{"compound": "Cu2ZnGeSTe3", "space_group": "Amm2, #38", "system": "at 6 GPa", "method": "HSE06", "computed band gap [eV]": 0.0}
{"compound": "ordered Sr2CaSn0.5Ge0.5S4", "space_group": "C2/m, #12", "method": "HSE06", "computed band gap [eV]": 2.5}
{"compound": "Ca2Fe2N3", "space_group": "C2/m, #12", "system": "-2.4% uniaxial strain parallel to [010]", "method": "PBEsol", "computed band gap [eV]": 0.0}
{"compound": "C3H5N3O8", "space_group": "Cmc21", "system": "-1.5% biaxial strain in the (001) plane, other dimensions held", "method": "revPBE0", "computed band gap [eV]": 6.4}